tetragonal ScMg₂CBi [P4/mmm, tetragonal]
functional: r²SCAN
ε″ (interband, 0.5 eV): 6.2
ε″ (interband, 0.75 eV): 6.4
ε″ (interband, 1 eV): 6.6
ε″ (interband, 1.25 eV): 10
ε″ (interband, 1.5 eV): 18
ε″ (interband, 2 eV): 22

ScMgCu4In2 [P4/mmm]
functional: r²SCAN
bulk resistivity times mean free path along the axis where the product is largest: 19.8 ×10⁻¹⁶ Ω m²

orthorhombic intermetallic YPt₂Au₃ [Imm2, orthorhombic]
functional: r²SCAN
ΔEf: -0.6 eV per atom

trigonal strontium platinum vanadium oxide (SrPtV₂O₈) [P3̄m1, trigonal]
functional: r²SCAN
5d orbital population per Pt atom (occupied states): 7.4
centre of gravity of the occupied Pt 5d states with respect to the top of the valence band: -4.00 eV
3d orbital population per V atom (occupied states): 3.0
centre of gravity of the occupied V 3d states with respect to the top of the valence band: -3.68 eV
2p orbital population per O atom (occupied states): 4.9
centre of gravity of the occupied O 2p states with respect to the top of the valence band: -2.97 eV

NaTlZrCl6 [P-31c]
functional: r2SCAN+rVV10
average atomic basin volume of sodium from Bader analysis: 9.1 Å3
average atomic basin volume of thallium from Bader analysis: 32.4 Å3
average atomic basin volume of zirconium from Bader analysis: 11.7 Å3
average atomic basin volume of chlorine from Bader analysis: 34.3 Å3

monoclinic strontium palladium aluminum silicide (Sr₂Pd₆AlSi) [C2/m, monoclinic]
functional: r²SCAN
plasma frequency ωp: 3.32 eV
Fermi-surface rms average of vF: 5.09 ×10⁵ m/s
resistivity–mean free path product (ρλ): 25.0 ×10⁻¹⁶ Ω m²
minimum plasma frequency: 2.94 eV
max. plasma freq.: 3.83 eV
ρ0λ along the best axis: 19.5 ×10⁻¹⁶ Ω m²

hexagonal magnesium copper antimonide (MgCuSb) [P6₃/mmc, hexagonal]
functional: HSE06
calculated SOC-corrected band gap: 0.00 eV

KCdRhF6 [Imma]
functional: r²SCAN
minimum Rh–F interatomic distance: 1.97 angstrom
minimum Cd–F interatomic distance: 2.17 angstrom
minimum K–F interatomic distance: 2.70 angstrom

C10H6N2O6Re2 [P21/m]
functional: r2SCAN+rVV10
5d orbital population per Re atom (occupied states): 5.9
centre of gravity of the occupied Re 5d states with respect to the top of the valence band: -2.15 eV
2p orbital population per C atom (occupied states): 2.3
centre of gravity of the occupied C 2p states with respect to the top of the valence band: -5.40 eV
2p orbital population per O atom (occupied states): 4.4
centre of gravity of the occupied O 2p states with respect to the top of the valence band: -5.71 eV

cubic intermetallic Hf₂Pd [Fd3̄m, cubic]
functional: r²SCAN
Hf 5d partial density of states at the Fermi level per eV per Hf atom: 1.21
Pd 4d partial density of states at the Fermi level per eV per Pd atom: 0.27

monoclinic C₈H₁₀N₁₆O₅ [C2/c, monoclinic]
functional: r2SCAN+rVV10
avg. Bader charge (C): 0.84 e
avg. Bader charge (H): 0.54 e
avg. Bader charge (O): -0.66 e
avg. Bader charge (N): -0.55 e

orthorhombic intermetallic NiIr₂Pt [Pmm2, orthorhombic]
functional: r²SCAN
real part ε1 of the complex permittivity for 633 nm light: -26
optical dielectric constant (imaginary part, 633 nm): 34

orthorhombic ordered LaAs₀.₂₅P₀.₇₅ [Cmmm, orthorhombic]
functional: r2SCAN+rVV10
cell volume per atom: 28 A^3/atom

CaCu5-type LaCu₅
functional: r²SCAN
unscreened Drude plasma energy: 5.10 eV
minimum unscreened plasma energy over polarizations: 4.08 eV
lowest-energy plasmon: 8.36 eV
LSPR quality factor −ε′/ε″ (λ = 633 nm): 0.69
fraction of incident sunlight absorbed by an opaque specimen: 33 %
daylight transmission at 10 nm thickness: 40 %

rhombohedral bismuth rhodium fluoride (BiRhF₆) [R3̄, rhombohedral]
functional: r²SCAN
modulus of rigidity (G): 17.1 GPa
Young's modulus: 42.1 GPa
Poisson ratio (ν): 0.23
volumetric mass density: 6.00 g/cm³
bulk modulus B: 23.7 GPa
universal anisotropy index A^U: 5.0

Cu2CdGeSeS3 [Cm]
functional: r²SCAN
cell volume per atom: 21 A^3/atom

monoclinic intermetallic Cu₂AuAl₂ [C2/m, monoclinic]
functional: r²SCAN
magnitude of the Al quadrupole coupling constant: 2.59 MHz
highest Al NQR frequency: 0.776 MHz

tetragonal yttrium titanium platinum germanide (Y₂TiPt₃Ge₄) [P4̄m2, tetragonal]
functional: r²SCAN
remark: metallic, and in good metals electrons carry most of the heat
Pugh's ratio B/G: 3.91
longitudinal wave speed cL: 4.32 km/s
transverse sound velocity: 1.89 km/s
mean acoustic wave velocity: 2.13 km/s
ΘD: 240 K
minimum lattice contribution to the thermal conductivity: 0.64 W/(m K)

orthorhombic strontium iron oxide (Sr₂Fe₂O₅) [Pbam, orthorhombic]
functional: r2SCAN+U
avg. Bader charge (Sr): 1.60 e
avg. Bader charge (Fe): 1.78 e
avg. Bader charge (O): -1.36 e

monoclinic nickel rhodium boride (NiRhB) [C2/m, monoclinic]
functional: r²SCAN
remark: metallic, and in good metals electrons carry most of the heat
Pugh's ratio B/G: 3.63
longitudinal wave speed cL: 6.06 km/s
transverse sound velocity: 2.72 km/s
mean acoustic wave velocity: 3.07 km/s
ΘD: 424 K
minimum lattice contribution to the thermal conductivity: 1.4 W/(m K)

hexagonal intermetallic Zr₂Nb₃Ru [P6₃/mmc, hexagonal]
functional: r²SCAN
average atomic basin volume of zirconium from Bader analysis: 16.3 Å3
average atomic basin volume of niobium from Bader analysis: 19.7 Å3
average atomic basin volume of ruthenium from Bader analysis: 24.1 Å3

LaGeBi [Cmcm]
functional: r2SCAN+rVV10
remark: metallic, and in good metals electrons carry most of the heat
Pugh's ratio B/G: 1.57
longitudinal wave speed cL: 3.80 km/s
transverse sound velocity: 2.23 km/s
mean acoustic wave velocity: 2.47 km/s
ΘD: 241 K
minimum lattice contribution to the thermal conductivity: 0.49 W/(m K)

Sc4Ir3Pd [P4/mmm]
functional: r²SCAN
calculated SOC-corrected band gap: 0.00 eV

tetragonal mercury tin arsenide (HgSnAs₂) [I4̄2d, tetragonal]
functional: r2SCAN+rVV10
EF-referenced center of mass of the occupied As 4s partial DOS: -11.12 eV
4p orbital population per As atom (occupied states): 3.9
EF-referenced center of mass of the occupied As 4p partial DOS: -3.07 eV